Calculated properties

r2SCAN+rVV10 gives hexagonal YSi2 (10-10) grown on cubic CdS (110) a shortest distance across of 2.55 Å and an interface dipole of -0.22 eV. r2SCAN+rVV10 gives Pnma Ni2Si(100) on I41/a SrWO4(112) a shortest distance across of 1.92 Å and an interface dipole of 0.86 eV. r2SCAN+rVV10 predicts that hexagonal Ti2InN (0001) grown on orthorhombic Sr2Sn (001) has a shortest distance across of 2.84 Å and an interface dipole of 2.17 eV. r2SCAN+rVV10 gives hexagonal Ti2AlC (0001) grown on cubic Be2C (111) a shortest distance across of 2.36 Å and an interface dipole of 1.68 eV.